{"formula": "bare m-ZrO2(-111) surface", "case": "reaction Zr(tfac)3* + Htfac(g) → Zr(tfac)4* + H* (on O) (tfac = trifluoroacetylacetonate) at a top Zr atom (originally bonded to 6 O), simulation cell with a 1.33 nm² cross-section parallel to the surface", "xc": "r2SCAN+rVV10", "remark": "not checked against measurements; a state may be metastable; crowded by its periodic images", "ΔE of ligand uptake [eV]": -1.60}